{"compound": "bilayer of GaSe-type GaInSe2 (Se-Ga-In-Se from the bottom) in AbbA CbbC stacking", "system": "sites labeled bottom to top, uppercase for anions and lowercase for cations", "method": "optB86b-vdW", "remark": "not checked against measurements; sensitive to the choice of valence shells", "energy relative to AbbA BaaB stacking [meV per unit cell]": -4.49, "interlayer spacing between the facing atomic planes [Å]": 3.075}
{"compound": "bilayer of GaSe-type In2SeTe (Se-In-In-Te from the bottom) with its upper layer shifted 5/12 of the cell's long diagonal from AbbA AccA stacking", "system": "sites lettered from the bottom, anions in capitals, AbbA BaaB is at 1/3", "method": "r2SCAN+rVV10", "remark": "not checked against measurements", "energy relative to AbbA BaaB stacking [meV per unit cell]": 10.56, "interlayer spacing between the facing atomic planes [Å]": 3.355, "electrostatic potential step (vacuum above minus below) [mV]": 514.7}
{"compound": "two GaSe-type AlSe layers stacked antiparallel in the AbbA CbbC sequence", "system": "sites labeled bottom to top, uppercase for anions and lowercase for cations", "method": "optB86b-vdW", "remark": "not checked against measurements; sensitive to the choice of valence shells", "energy relative to AbbA BaaB stacking [meV per unit cell]": -0.07, "interlayer spacing between the facing atomic planes [Å]": 3.267}
{"compound": "a bilayer of GaSe-type Ga2SSe (S-Ga-Ga-Se from the bottom) on GaS midway between AbbA BaaB and AbbA CbbC stacking", "system": "sites lettered from the bottom, anions in capitals, strained to a common lattice", "method": "HSE06-D3(BJ) on r2SCAN+rVV10 geometries", "remark": "not checked against measurements; sensitive to the layer spacing, which this method didn't relax", "energy relative to AbbA BaaB stacking [meV per unit cell]": 18.17}